* single F-for-O substitution in a low-density model of amorphous InGaZnO$_{4}$ at 5.53 g/cm³, at an O site with original bond lengths of 1.84 and 1.87 Å (Zn–O) and 2.11 Å (In–O): HISS (remark: a learned potential made the glass; not checked against measurements; one site in one model; may include the glass's own relaxation; the ion has left its site, so it's more like an interstitial near a neutral vacancy; includes a lasting rearrangement of the glass) (+/−) thermodynamic transition level below the conduction band edge -0.27 eV